Calculated properties

## Mn_4 cluster on a 1T-HfS2 monolayer, most stable 3D or vertical isomer
r2SCAN+rVV10 results
remark: its magnetic state differs between methods
shortest Mn-Mn distance within the cluster: 2.72 Å
shortest distance to a surface S atom: 2.42 Å
net Bader charge on the cluster: 2.44 e
net Hirshfeld spin moment on the cluster: 9.6 μB
adhesion energy against the free cluster frozen in this shape (positive if bound): 5.61 eV

## supported cluster of 4 manganese atoms on bare β-Mo2N(001), lowest-energy flat-lying configuration
DFT (PBEsol) results
shortest Mn-Mn distance within the cluster: 2.49 Å
shortest distance to a surface N atom: 1.90 Å
net Bader charge on the cluster: 0.69 e
net Hirshfeld spin moment on the cluster: 0.1 μB
adhesion energy against the free cluster frozen in this shape (positive if bound): 9.99 eV

## adsorbed manganese cluster of 4 atoms on clean ZrN(100), most stable 3D or vertical isomer
r2SCAN+rVV10 results
shortest Mn-Mn distance within the cluster: 2.59 Å
shortest distance to a surface N atom: 2.00 Å
net Bader charge on the cluster: -0.22 e
net Hirshfeld spin moment on the cluster: 8.3 μB
adhesion energy against the free cluster frozen in this shape (positive if bound): 6.87 eV